Relaxed structures from a DFT study of these cases:
- interstitial N in HfB2 (P6/mmm)
- a neutral B vacancy in HfB2 (P6/mmm)
- N trapped at a vacancy of B in HfB2 (P6/mmm)
- a neutral Hf vacancy in HfB2 (P6/mmm)
- N trapped at a vacancy of Hf in HfB2 (P6/mmm)
- N migration by the interstitial mechanism in HfB2 (P6/mmm)

They can include metastable forms, forms that only their symmetry keeps from distorting, and reference structures, such as a clean host or a free molecule. Many lattices were held, and may come from another functional. Learned potentials proposed many of the starting structures, and made any amorphous part.

A supercell (128 B, 64 Hf and 1 N atoms), relaxed in r2SCAN:
193
Lattice="-6.2663 -10.8536 0 -12.5327 0 0 0 0 -13.9056" pbc="T T T"
Hf -6.249 -10.824 -13.857
Hf -4.718 -8.168 -13.857
Hf -3.142 -5.44 -13.898
Hf -1.558 -2.699 -13.898
B -16.831 -10.181 -12.172
B -14.02 -9.96 -12.166
B -10.987 -9.944 -12.166
B -7.99 -9.897 -12.167
B -15.509 -9.096 -12.167
B -12.512 -9.049 -12.166
B -9.48 -9.033 -12.166
B -6.668 -8.812 -12.172
B -15.666 -7.263 -12.166
B -12.538 -7.234 -12.166
B -9.44 -7.212 -12.167
B -6.39 -7.125 -12.167
B -14.104 -6.335 -12.166
B -10.985 -6.32 -12.166
B -7.885 -6.268 -12.166
B -4.725 -6.346 -12.166
B -14.1 -4.521 -12.166
B -10.97 -4.517 -12.166
B -7.847 -4.507 -12.166
B -4.702 -4.528 -12.166
B -12.532 -3.612 -12.166
B -9.386 -3.633 -12.166
B -6.263 -3.623 -12.166
B -3.133 -3.618 -12.166
B -9.348 -1.872 -12.166
B -12.508 -1.794 -12.166
B -6.248 -1.819 -12.166
B -3.129 -1.804 -12.166
B -10.843 -1.015 -12.166
B -7.793 -0.928 -12.167
B -4.695 -0.906 -12.166
B -1.567 -0.876 -12.166
N -5.483 -9.496 -12.145
Hf -6.25 -10.827 -10.471
Hf -4.717 -8.167 -10.472
Hf -9.419 -10.846 -10.419
Hf -14.081 -8.147 -10.419
Hf -10.984 -8.131 -10.416
Hf -7.912 -8.095 -10.38
Hf -12.539 -5.423 -10.426
Hf -9.416 -5.415 -10.416
Hf -6.282 -5.414 -10.419
Hf -3.142 -5.44 -10.434
Hf -10.951 -2.726 -10.419
Hf -7.817 -2.725 -10.416
Hf -4.694 -2.717 -10.426
Hf -1.558 -2.699 -10.433
Hf -9.321 -0.044 -10.38
Hf -6.249 -0.008 -10.416
B -17.228 -9.951 -8.712
B -14.085 -9.949 -8.672
B -10.968 -9.948 -8.677
B -7.836 -9.946 -8.698
B -15.663 -9.047 -8.698
B -12.531 -9.045 -8.677
B -9.414 -9.045 -8.673
B -6.271 -9.042 -8.712
B -15.67 -7.24 -8.698
B -12.538 -7.232 -8.68
B -9.415 -7.226 -8.67
B -6.27 -7.234 -8.697
B -14.105 -6.33 -8.689
B -10.977 -6.326 -8.679
B -7.841 -6.319 -8.673
B -4.702 -6.336 -8.699
B -14.101 -4.521 -8.691
B -10.971 -4.519 -8.682
B -7.834 -4.521 -8.676
B -4.696 -4.526 -8.689
B -12.537 -3.614 -8.689
B -9.399 -3.619 -8.676
B -6.262 -3.62 -8.682
B -3.132 -3.619 -8.691
B -12.531 -1.803 -8.699
B -9.392 -1.82 -8.673
B -6.256 -1.814 -8.679
B -3.128 -1.809 -8.689
B -10.963 -0.905 -8.697
B -7.818 -0.913 -8.67
B -4.696 -0.908 -8.68
B -1.563 -0.9 -8.698
Hf -6.265 -10.852 -6.96
Hf -14.104 -8.14 -6.952
Hf -7.833 -8.14 -6.953
Hf -4.701 -8.141 -6.96
Hf -6.264 -5.431 -6.952
Hf -3.134 -5.428 -6.953
Hf -10.969 -2.709 -6.952
Hf -1.567 -2.712 -6.953
Hf -9.399 0 -6.953
Hf -3.129 0.001 -6.952
Hf -10.972 -8.138 -6.944
Hf -12.54 -5.421 -6.949
Hf -9.405 -5.424 -6.943
Hf -7.828 -2.716 -6.943
Hf -4.694 -2.718 -6.949
Hf -6.262 -0.002 -6.944
B -17.233 -9.949 -5.213
B -14.098 -9.948 -5.213
B -10.964 -9.95 -5.213
B -7.831 -9.948 -5.213
B -15.668 -9.045 -5.213
B -12.536 -9.043 -5.213
B -9.401 -9.045 -5.213
B -6.267 -9.045 -5.213
B -15.669 -7.236 -5.213
B -12.535 -7.234 -5.213
B -9.399 -7.236 -5.213
B -6.266 -7.238 -5.213
B -14.104 -6.331 -5.213
B -10.969 -6.33 -5.213
B -7.834 -6.331 -5.213
B -4.7 -6.335 -5.213
B -14.101 -4.52 -5.213
B -10.969 -4.52 -5.213
B -7.831 -4.523 -5.213
B -4.698 -4.525 -5.213
B -12.535 -3.615 -5.213
B -9.402 -3.616 -5.213
B -6.264 -3.62 -5.213
B -3.132 -3.619 -5.213
B -12.533 -1.805 -5.213
B -9.399 -1.808 -5.213
B -6.264 -1.81 -5.213
B -3.129 -1.809 -5.213
B -10.967 -0.901 -5.213
B -7.834 -0.903 -5.213
B -4.698 -0.906 -5.213
B -1.564 -0.903 -5.213
Hf -6.265 -10.852 -3.467
Hf -14.105 -8.14 -3.474
Hf -10.972 -8.138 -3.482
Hf -7.833 -8.14 -3.474
Hf -4.701 -8.141 -3.467
Hf -12.54 -5.421 -3.477
Hf -9.405 -5.423 -3.483
Hf -6.264 -5.431 -3.474
Hf -3.134 -5.428 -3.473
Hf -10.969 -2.708 -3.474
Hf -7.828 -2.716 -3.483
Hf -4.693 -2.718 -3.477
Hf -1.566 -2.712 -3.473
Hf -9.4 0 -3.474
Hf -6.261 -0.002 -3.482
Hf -3.128 0.001 -3.474
B -14.085 -9.949 -1.754
B -9.414 -9.044 -1.754
B -9.415 -7.226 -1.758
B -7.841 -6.319 -1.754
B -7.834 -4.521 -1.751
B -9.399 -3.619 -1.751
B -9.392 -1.82 -1.754
B -7.818 -0.913 -1.758
B -17.229 -9.951 -1.716
B -10.968 -9.948 -1.75
B -7.835 -9.946 -1.727
B -15.664 -9.047 -1.728
B -12.532 -9.045 -1.75
B -6.271 -9.042 -1.716
B -15.67 -7.24 -1.728
B -12.538 -7.231 -1.746
B -6.269 -7.235 -1.729
B -14.105 -6.33 -1.737
B -10.977 -6.326 -1.748
B -4.702 -6.337 -1.728
B -14.101 -4.521 -1.736
B -10.971 -4.519 -1.745
B -4.696 -4.526 -1.737
B -12.537 -3.614 -1.737
B -6.262 -3.62 -1.745
B -3.132 -3.618 -1.736
B -12.531 -1.802 -1.727
B -6.256 -1.814 -1.748
B -3.128 -1.809 -1.737
B -10.964 -0.905 -1.729
B -4.696 -0.908 -1.746
B -1.563 -0.899 -1.728
Hf -9.419 -10.847 -0.008
Hf -14.08 -8.147 -0.008
Hf -10.984 -8.131 -0.01
Hf -7.911 -8.095 -0.049
Hf -12.539 -5.423 -0.001
Hf -9.416 -5.415 -0.011
Hf -6.282 -5.414 -0.008
Hf -10.951 -2.726 -0.008
Hf -7.817 -2.724 -0.011
Hf -4.694 -2.717 -0.001
Hf -9.322 -0.044 -0.049
Hf -6.249 -0.009 -0.01

A supercell (127 B, 64 Hf and 1 N atoms), relaxed in r2SCAN:
192
Lattice="-6.2663 -10.8536 0 -12.5327 0 0 0 0 -13.9056" pbc="T T T"
Hf -12.544 -10.845 -13.896
Hf -9.439 -10.832 -13.883
Hf -10.978 -8.134 -13.895
Hf -9.392 -5.437 -13.903
Hf -4.694 -2.701 -13.903
B -17.238 -9.955 -12.175
B -7.834 -9.954 -12.167
B -14.105 -9.947 -12.164
B -10.981 -9.94 -12.154
B -6.27 -9.053 -12.175
B -15.671 -9.046 -12.171
B -12.542 -9.04 -12.159
B -9.407 -9.043 -12.161
B -15.668 -7.234 -12.169
B -12.537 -7.232 -12.165
B -9.4 -7.237 -12.165
B -6.265 -7.239 -12.171
B -14.102 -6.328 -12.17
B -10.967 -6.329 -12.163
B -7.831 -6.336 -12.167
B -4.7 -6.333 -12.172
B -14.097 -4.514 -12.177
B -10.961 -4.525 -12.165
B -7.826 -4.526 -12.168
B -4.696 -4.521 -12.172
B -12.53 -3.613 -12.178
B -9.394 -3.622 -12.168
B -6.263 -3.619 -12.166
B -3.129 -3.612 -12.174
B -12.525 -1.813 -12.162
B -9.394 -1.81 -12.166
B -6.266 -1.807 -12.166
B -3.129 -1.805 -12.17
B -10.969 -0.909 -12.179
B -7.836 -0.906 -12.164
B -4.706 -0.9 -12.159
B -1.568 -0.904 -12.183
Hf -12.536 -10.852 -10.427
Hf -14.105 -8.137 -10.43
Hf -10.969 -8.138 -10.427
Hf -7.832 -8.142 -10.429
Hf -4.703 -8.143 -10.433
Hf -12.534 -5.424 -10.43
Hf -9.398 -5.428 -10.429
Hf -6.263 -5.429 -10.431
Hf -3.133 -5.423 -10.433
Hf -10.964 -2.714 -10.426
Hf -7.831 -2.715 -10.43
Hf -4.699 -2.713 -10.43
Hf -1.565 -2.71 -10.435
Hf -12.533 -0.004 -10.435
Hf -9.402 0 -10.429
Hf -3.135 0 -10.43
B -17.234 -9.949 -8.691
B -14.102 -9.948 -8.691
B -10.968 -9.948 -8.691
B -7.833 -9.949 -8.691
B -15.671 -9.045 -8.691
B -12.537 -9.043 -8.691
B -9.401 -9.045 -8.691
B -6.268 -9.047 -8.691
B -15.668 -7.233 -8.691
B -12.535 -7.232 -8.691
B -9.399 -7.236 -8.691
B -6.265 -7.238 -8.691
B -14.102 -6.329 -8.691
B -10.968 -6.331 -8.691
B -7.831 -6.334 -8.691
B -4.7 -6.333 -8.691
B -14.1 -4.52 -8.691
B -10.965 -4.523 -8.691
B -7.829 -4.524 -8.691
B -4.697 -4.522 -8.691
B -12.534 -3.616 -8.691
B -9.399 -3.619 -8.691
B -6.265 -3.619 -8.691
B -3.133 -3.616 -8.691
B -12.531 -1.809 -8.691
B -9.397 -1.808 -8.691
B -6.266 -1.808 -8.691
B -3.133 -1.809 -8.691
B -10.968 -0.904 -8.691
B -7.835 -0.905 -8.691
B -4.701 -0.904 -8.691
B -1.567 -0.905 -8.691
Hf -12.536 -10.852 -6.954
Hf -14.105 -8.137 -6.952
Hf -10.969 -8.138 -6.954
Hf -7.832 -8.142 -6.953
Hf -12.534 -5.425 -6.952
Hf -9.398 -5.428 -6.953
Hf -6.263 -5.429 -6.951
Hf -10.964 -2.714 -6.957
Hf -7.831 -2.715 -6.952
Hf -4.699 -2.713 -6.952
Hf -9.401 0 -6.952
Hf -3.135 0 -6.95
Hf -4.703 -8.143 -6.949
Hf -3.133 -5.423 -6.949
Hf -1.565 -2.711 -6.947
Hf -12.533 -0.004 -6.947
B -17.237 -9.955 -5.206
B -7.833 -9.954 -5.215
B -14.104 -9.947 -5.217
B -10.979 -9.941 -5.227
B -6.27 -9.053 -5.207
B -15.671 -9.046 -5.211
B -12.542 -9.04 -5.222
B -9.406 -9.044 -5.22
B -15.668 -7.234 -5.213
B -12.537 -7.232 -5.217
B -9.4 -7.237 -5.216
B -6.265 -7.239 -5.211
B -14.102 -6.328 -5.212
B -10.966 -6.33 -5.218
B -7.831 -6.336 -5.214
B -4.7 -6.333 -5.21
B -14.096 -4.515 -5.205
B -10.961 -4.526 -5.217
B -7.826 -4.526 -5.214
B -4.696 -4.521 -5.21
B -12.529 -3.614 -5.204
B -9.393 -3.623 -5.213
B -6.262 -3.619 -5.216
B -3.129 -3.612 -5.208
B -12.524 -1.813 -5.221
B -9.393 -1.811 -5.216
B -6.265 -1.807 -5.215
B -3.129 -1.806 -5.212
B -10.968 -0.91 -5.204
B -7.836 -0.906 -5.218
B -4.705 -0.9 -5.221
B -1.567 -0.905 -5.196
Hf -12.543 -10.845 -3.486
Hf -9.436 -10.834 -3.497
Hf -7.84 -8.155 -3.477
Hf -4.705 -8.15 -3.472
Hf -14.104 -8.137 -3.477
Hf -10.978 -8.135 -3.486
Hf -12.529 -5.423 -3.475
Hf -9.391 -5.437 -3.479
Hf -6.261 -5.43 -3.473
Hf -3.128 -5.418 -3.472
Hf -14.074 -2.699 -3.458
Hf -10.938 -2.729 -3.472
Hf -7.82 -2.716 -3.477
Hf -4.693 -2.701 -3.478
Hf -12.53 -0.03 -3.458
Hf -9.4 -0.005 -3.474
B -17.231 -9.965 -1.738
B -7.922 -9.96 -1.737
B -14.103 -9.947 -1.738
B -10.989 -9.936 -1.738
B -6.286 -9.096 -1.738
B -15.672 -9.046 -1.738
B -12.546 -9.038 -1.738
B -9.437 -9.023 -1.737
B -6.275 -7.256 -1.738
B -15.668 -7.234 -1.738
B -12.535 -7.232 -1.738
B -9.403 -7.242 -1.738
B -14.102 -6.325 -1.738
B -10.96 -6.339 -1.738
B -7.831 -6.341 -1.738
B -4.697 -6.334 -1.738
B -10.941 -4.555 -1.738
B -14.085 -4.513 -1.738
B -7.82 -4.529 -1.738
B -4.687 -4.505 -1.738
B -12.496 -3.638 -1.739
B -9.38 -3.629 -1.738
B -6.258 -3.616 -1.738
B -3.103 -3.578 -1.738
B -12.339 -1.918 -1.742
B -9.357 -1.814 -1.738
B -6.263 -1.802 -1.738
B -3.172 -1.727 -1.737
B -10.928 -0.928 -1.739
B -7.821 -0.908 -1.738
B -4.74 -0.884 -1.737
N -1.914 -0.709 -1.725
Hf -7.841 -8.154 0.001
Hf -4.706 -8.151 -0.005
Hf -14.105 -8.137 0.001
Hf -12.529 -5.423 -0.001
Hf -6.261 -5.43 -0.003
Hf -3.128 -5.417 -0.004
Hf -14.075 -2.696 -0.02
Hf -10.94 -2.728 -0.006
Hf -7.82 -2.716 0.001
Hf -12.534 -0.03 -0.021
Hf -9.401 -0.005 -0.002

A supercell (128 B, 63 Hf and 1 N atoms), relaxed in r2SCAN:
192
Lattice="-6.2663 -10.8536 0 -12.5327 0 0 0 0 -13.9056" pbc="T T T"
Hf -9.362 -10.852 -13.897
Hf -7.782 -8.21 -13.898
Hf -10.983 -2.678 -13.9
Hf -4.692 -2.706 -13.904
Hf -1.547 -2.678 -13.901
N -5.755 -9.787 -13.366
B -17.287 -10.008 -12.191
B -14.112 -9.952 -12.174
B -10.972 -9.952 -12.166
B -15.676 -9.038 -12.166
B -12.539 -9.047 -12.171
B -15.664 -7.227 -12.17
B -12.533 -7.236 -12.171
B -9.392 -7.246 -12.174
B -14.098 -6.325 -12.17
B -10.965 -6.334 -12.169
B -7.834 -6.337 -12.168
B -4.695 -6.323 -12.167
B -14.094 -4.512 -12.168
B -10.967 -4.518 -12.167
B -7.835 -4.526 -12.169
B -4.696 -4.516 -12.169
B -12.534 -3.606 -12.157
B -9.401 -3.622 -12.168
B -6.268 -3.619 -12.17
B -3.128 -3.607 -12.167
B -12.53 -1.787 -12.169
B -9.405 -1.821 -12.153
B -6.27 -1.81 -12.169
B -3.124 -1.804 -12.155
B -7.846 -0.905 -12.174
B -4.699 -0.905 -12.165
B -1.555 -0.89 -12.162
B -7.902 -9.98 -12.089
B -9.413 -9.057 -12.147
B -6.312 -9.084 -12.127
B -6.262 -7.221 -12.143
B -10.968 -0.959 -12.123
Hf -14.108 -8.143 -10.435
Hf -10.977 -8.142 -10.425
Hf -7.841 -8.15 -10.431
Hf -4.698 -8.134 -10.416
Hf -12.536 -5.432 -10.426
Hf -9.401 -5.433 -10.431
Hf -6.267 -5.432 -10.432
Hf -3.131 -5.422 -10.432
Hf -10.967 -2.725 -10.416
Hf -7.832 -2.719 -10.424
Hf -4.706 -2.718 -10.425
Hf -1.569 -2.715 -10.424
Hf -9.41 -0.009 -10.437
Hf -6.278 -0.003 -10.431
Hf -3.153 -0.009 -10.408
Hf -0.02 -0.029 -10.376
B -17.235 -9.952 -8.694
B -14.105 -9.95 -8.694
B -7.842 -9.951 -8.68
B -10.977 -9.95 -8.686
B -15.668 -9.048 -8.686
B -12.54 -9.048 -8.691
B -9.409 -9.047 -8.688
B -6.272 -9.048 -8.691
B -15.667 -7.237 -8.693
B -12.535 -7.237 -8.69
B -9.405 -7.237 -8.691
B -6.271 -7.236 -8.683
B -14.102 -6.334 -8.691
B -10.969 -6.334 -8.688
B -7.835 -6.335 -8.693
B -4.702 -6.332 -8.693
B -14.101 -4.526 -8.689
B -10.967 -4.528 -8.688
B -7.835 -4.527 -8.69
B -4.702 -4.525 -8.689
B -12.536 -3.626 -8.685
B -9.399 -3.624 -8.688
B -6.269 -3.619 -8.689
B -3.137 -3.621 -8.688
B -12.536 -1.817 -8.682
B -9.4 -1.814 -8.69
B -6.27 -1.81 -8.689
B -3.141 -1.815 -8.684
B -10.967 -0.912 -8.682
B -7.837 -0.908 -8.692
B -4.709 -0.908 -8.685
B -1.576 -0.911 -8.681
Hf -14.1 -8.14 -6.954
Hf -10.97 -8.14 -6.952
Hf -7.835 -8.141 -6.954
Hf -4.7 -8.139 -6.959
Hf -12.532 -5.429 -6.952
Hf -9.4 -5.428 -6.952
Hf -6.269 -5.426 -6.953
Hf -3.133 -5.426 -6.953
Hf -7.834 -2.716 -6.954
Hf -4.702 -2.715 -6.952
Hf -9.4 -0.003 -6.954
Hf -6.27 -0.001 -6.952
Hf -0.003 -0.003 -6.955
Hf -10.967 -2.717 -6.949
Hf -1.569 -2.717 -6.949
Hf -3.139 -0.002 -6.948
B -17.231 -9.948 -5.226
B -14.095 -9.948 -5.22
B -10.967 -9.949 -5.212
B -7.834 -9.948 -5.216
B -15.663 -9.044 -5.22
B -12.532 -9.046 -5.215
B -9.403 -9.044 -5.218
B -6.267 -9.043 -5.227
B -15.663 -7.232 -5.224
B -12.53 -7.235 -5.215
B -9.401 -7.234 -5.216
B -6.267 -7.232 -5.219
B -14.098 -6.329 -5.216
B -10.966 -6.331 -5.215
B -7.835 -6.328 -5.219
B -4.698 -6.327 -5.224
B -14.097 -4.52 -5.215
B -10.965 -4.522 -5.213
B -7.834 -4.522 -5.215
B -4.698 -4.52 -5.215
B -12.532 -3.618 -5.212
B -9.4 -3.618 -5.211
B -6.268 -3.617 -5.214
B -3.133 -3.615 -5.215
B -12.532 -1.809 -5.215
B -9.397 -1.811 -5.219
B -6.266 -1.808 -5.215
B -3.134 -1.808 -5.212
B -10.965 -0.905 -5.215
B -7.831 -0.906 -5.217
B -4.702 -0.904 -5.214
B -1.568 -0.905 -5.214
Hf -12.529 -10.852 -3.472
Hf -9.394 -10.852 -3.474
Hf -17.224 -8.13 -3.507
Hf -14.092 -8.135 -3.482
Hf -10.967 -8.139 -3.476
Hf -7.836 -8.137 -3.492
Hf -12.53 -5.426 -3.478
Hf -9.399 -5.424 -3.471
Hf -6.266 -5.422 -3.48
Hf -3.126 -5.416 -3.48
Hf -10.966 -2.709 -3.474
Hf -7.83 -2.714 -3.477
Hf -4.701 -2.711 -3.478
Hf -1.565 -2.709 -3.473
Hf -9.394 0 -3.492
Hf 0 0 -3.495
B -6.258 -9.045 -1.852
B -17.229 -9.945 -1.84
B -15.678 -9.049 -1.758
B -6.259 -7.253 -1.757
B -15.661 -7.229 -1.761
B -4.694 -6.326 -1.76
B -7.804 -9.953 -1.739
B -14.105 -9.948 -1.741
B -10.955 -9.949 -1.733
B -12.532 -9.044 -1.736
B -9.385 -9.049 -1.744
B -12.528 -7.233 -1.736
B -9.387 -7.244 -1.731
B -14.094 -6.324 -1.741
B -10.962 -6.329 -1.734
B -7.827 -6.343 -1.737
B -14.092 -4.509 -1.738
B -10.965 -4.512 -1.734
B -7.83 -4.524 -1.735
B -4.695 -4.514 -1.74
B -12.529 -3.597 -1.739
B -9.404 -3.611 -1.734
B -6.265 -3.616 -1.736
B -3.124 -3.606 -1.738
B -12.529 -1.776 -1.723
B -9.408 -1.8 -1.748
B -6.263 -1.806 -1.735
B -3.116 -1.796 -1.74
B -10.984 -0.878 -1.73
B -7.842 -0.9 -1.734
B -4.691 -0.9 -1.736
B -1.54 -0.886 -1.723
Hf -17.215 -8.112 -0.023
Hf -14.105 -8.139 -0.003
Hf -10.956 -8.145 0
Hf -12.53 -5.417 0.001
Hf -9.394 -5.432 0.001
Hf -6.262 -5.435 0
Hf -3.127 -5.415 -0.003
Hf -7.839 -2.71 -0.001
Hf -9.443 -0.004 -0.007
Hf -6.271 0 0

A supercell (128 B, 63 Hf and 1 N atoms), relaxed in r2SCAN:
192
Lattice="-6.2663 -10.8536 0 -12.5327 0 0 0 0 -13.9056" pbc="T T T"
Hf -3.142 -5.441 -13.898
Hf -1.546 -2.68 -13.902
Hf -4.749 -8.219 -13.835
B -16.884 -10.21 -12.204
B -14.023 -9.964 -12.168
B -10.979 -9.945 -12.168
B -7.976 -9.922 -12.181
B -15.513 -9.112 -12.163
B -12.511 -9.052 -12.169
B -9.467 -9.038 -12.162
B -6.666 -8.874 -12.209
B -15.672 -7.273 -12.171
B -12.539 -7.235 -12.169
B -9.438 -7.217 -12.168
B -6.401 -7.137 -12.164
B -4.729 -6.355 -12.172
B -14.106 -6.337 -12.169
B -10.985 -6.32 -12.168
B -7.885 -6.273 -12.168
B -14.098 -4.516 -12.172
B -10.974 -4.51 -12.169
B -7.85 -4.507 -12.168
B -4.702 -4.53 -12.169
B -12.534 -3.6 -12.165
B -9.39 -3.627 -12.168
B -6.263 -3.624 -12.17
B -3.128 -3.613 -12.171
B -9.359 -1.863 -12.162
B -12.511 -1.767 -12.206
B -6.248 -1.82 -12.169
B -3.117 -1.8 -12.166
B -10.872 -1.014 -12.182
B -7.798 -0.928 -12.169
B -4.686 -0.905 -12.169
B -1.541 -0.865 -12.203
N -5.43 -9.405 -12.031
Hf -18.777 -10.821 -10.482
Hf -9.41 -10.849 -10.427
Hf -14.079 -8.147 -10.422
Hf -10.984 -8.132 -10.415
Hf -7.913 -8.092 -10.388
Hf -4.701 -8.139 -10.448
Hf -12.539 -5.424 -10.425
Hf -9.418 -5.414 -10.421
Hf -6.282 -5.414 -10.42
Hf -3.138 -5.434 -10.437
Hf -10.957 -2.72 -10.426
Hf -7.816 -2.725 -10.415
Hf -4.696 -2.717 -10.425
Hf -1.557 -2.696 -10.44
Hf -9.318 -0.046 -10.387
Hf -6.247 -0.009 -10.421
B -17.225 -9.948 -8.715
B -14.085 -9.948 -8.676
B -10.966 -9.948 -8.681
B -7.834 -9.942 -8.698
B -15.659 -9.045 -8.691
B -12.53 -9.045 -8.678
B -9.411 -9.043 -8.678
B -6.27 -9.038 -8.715
B -15.662 -7.236 -8.693
B -12.536 -7.231 -8.681
B -9.414 -7.226 -8.675
B -6.269 -7.23 -8.689
B -14.102 -6.329 -8.688
B -10.975 -6.325 -8.68
B -7.84 -6.319 -8.677
B -4.703 -6.328 -8.693
B -14.101 -4.518 -8.694
B -10.971 -4.518 -8.684
B -7.835 -4.521 -8.677
B -4.696 -4.523 -8.687
B -12.535 -3.612 -8.692
B -9.399 -3.618 -8.68
B -6.261 -3.619 -8.683
B -3.13 -3.617 -8.694
B -12.528 -1.799 -8.709
B -9.393 -1.818 -8.678
B -6.256 -1.812 -8.68
B -3.127 -1.807 -8.693
B -10.961 -0.904 -8.697
B -7.818 -0.912 -8.674
B -4.694 -0.907 -8.683
B -1.561 -0.895 -8.707
Hf -6.264 -10.849 -6.963
Hf -14.102 -8.137 -6.951
Hf -7.832 -8.14 -6.954
Hf -4.699 -8.14 -6.958
Hf -6.263 -5.428 -6.95
Hf -3.132 -5.425 -6.952
Hf -10.97 -2.708 -6.954
Hf -1.565 -2.71 -6.955
Hf -9.399 0.001 -6.954
Hf -3.129 0 -6.954
Hf -10.971 -8.137 -6.946
Hf -12.537 -5.423 -6.949
Hf -9.403 -5.423 -6.946
Hf -7.828 -2.716 -6.945
Hf -4.694 -2.715 -6.949
Hf -6.261 -0.002 -6.945
B -14.099 -9.95 -5.213
B -17.233 -9.949 -5.213
B -10.964 -9.949 -5.213
B -7.831 -9.948 -5.214
B -15.668 -9.045 -5.212
B -12.535 -9.046 -5.213
B -9.4 -9.043 -5.215
B -6.266 -9.045 -5.213
B -15.668 -7.237 -5.212
B -12.535 -7.234 -5.213
B -9.4 -7.236 -5.214
B -6.266 -7.237 -5.213
B -14.103 -6.331 -5.213
B -10.968 -6.329 -5.214
B -7.834 -6.332 -5.213
B -4.699 -6.334 -5.212
B -14.101 -4.52 -5.212
B -10.969 -4.52 -5.213
B -7.833 -4.525 -5.214
B -4.697 -4.525 -5.212
B -12.535 -3.615 -5.214
B -9.401 -3.616 -5.213
B -6.265 -3.62 -5.212
B -3.131 -3.619 -5.212
B -12.533 -1.805 -5.214
B -9.399 -1.808 -5.215
B -6.264 -1.81 -5.214
B -3.13 -1.809 -5.214
B -10.966 -0.902 -5.213
B -7.833 -0.904 -5.213
B -4.698 -0.905 -5.214
B -1.564 -0.903 -5.213
Hf -6.266 -10.852 -3.476
Hf -14.104 -8.139 -3.474
Hf -10.974 -8.138 -3.484
Hf -7.831 -8.146 -3.472
Hf -4.704 -8.149 -3.467
Hf -12.539 -5.426 -3.48
Hf -9.404 -5.424 -3.481
Hf -6.263 -5.431 -3.475
Hf -3.135 -5.431 -3.467
Hf -10.97 -2.708 -3.478
Hf -7.827 -2.717 -3.486
Hf -4.697 -2.718 -3.48
Hf -1.564 -2.707 -3.472
Hf -9.406 0 -3.471
Hf -6.263 -0.002 -3.479
Hf -3.127 -0.002 -3.478
B -14.095 -9.953 -1.751
B -9.404 -9.051 -1.759
B -9.412 -7.233 -1.758
B -7.839 -6.329 -1.752
B -9.404 -3.615 -1.75
B -9.403 -1.815 -1.759
B -7.824 -0.914 -1.758
B -17.254 -9.969 -1.697
B -10.962 -9.95 -1.749
B -7.82 -9.957 -1.719
B -15.681 -9.057 -1.73
B -6.273 -9.073 -1.695
B -12.532 -9.048 -1.747
B -15.68 -7.252 -1.723
B -6.27 -7.254 -1.731
B -12.54 -7.234 -1.744
B -4.708 -6.351 -1.723
B -14.108 -6.333 -1.734
B -10.976 -6.327 -1.748
B -14.101 -4.517 -1.735
B -10.974 -4.515 -1.747
B -7.835 -4.523 -1.749
B -4.698 -4.53 -1.735
B -12.536 -3.605 -1.743
B -6.262 -3.624 -1.743
B -3.128 -3.617 -1.736
B -12.528 -1.782 -1.713
B -6.257 -1.814 -1.747
B -3.121 -1.805 -1.742
B -10.98 -0.897 -1.718
B -4.69 -0.908 -1.748
B -1.546 -0.887 -1.716
Hf -9.388 -10.848 -0.008
Hf -14.087 -8.152 -0.004
Hf -10.979 -8.135 -0.012
Hf -7.905 -8.114 -0.044
Hf -12.539 -5.419 -0.004
Hf -9.418 -5.415 -0.012
Hf -6.285 -5.422 -0.007
Hf -10.967 -2.702 -0.01
Hf -7.823 -2.724 -0.012
Hf -4.69 -2.714 -0.004
Hf -9.342 -0.051 -0.043
Hf -6.248 -0.01 -0.012
